Calculated properties

Cl|Si3|NC at −2% strain with 25×10¹² electrons per cm²
functional: Quantum ESPRESSO (PBE, charged gate)
ΔEg (Stark): -9 meV
applied gate voltage: 1.68 V
capacitance equivalent thickness: 1.48 nm

H/Si₁Ge₁/H stack (1.5% compressive strain, 8e12 holes/cm²)
functional: VASP (PBE, rigid bands)
ΔEg (Stark): -68 meV
applied gate voltage: -0.327 V
capacitance equivalent thickness: 1.75 nm